Calculated properties

RhRu4Y5 in P4/mmm
functional: r²SCAN
density of states at the Fermi energy: 0.53 per eV per atom